Calculated properties

KMg2Cd2As3 (R-3m); PBEsol; magnetization M: 0.00 μB per atom